crystal	system	method	remark	As character of the CBM [%]	minority-minus-majority spin splitting of the conduction band minimum (CBM) [eV]
2H polytype of WSe2 (P63/mmc) with arsenic replacing 6.25% of the selenium (2.0×10²¹ dopant atoms per cm³)	bulk layered crystal, periodic array of neutral dopants, at the undoped r2SCAN+rVV10 lattice, no spin-orbit coupling	LAK on r²SCAN+rVV10 geometries	not checked against measurements	0.7	0.016